Computed values

Calculations on the band of the O-H stretch of hydrogen-bonded OH bonded to Si (one mode per cell) at the reacting site after the step O-SiMe3* + InMe3 → O-InMe2* + SiMe4 (earlier: SiMe3(NMe2) binds at O-H and loses NMe2 as HNMe2) on hydroxylated α-cristobalite SiO2(101) (single silanols, 4.9 OH/nm²) (1.6 nm² cell) with r2SCAN+rVV10 (remark: such values missed their lab check in r2SCAN+rVV10; the product may have lower forms) yield a harmonic frequency of 3484 1/cm and a vibrational wavenumber in the harmonic approximation with hydrogen exchanged for deuterium of 2541 1/cm.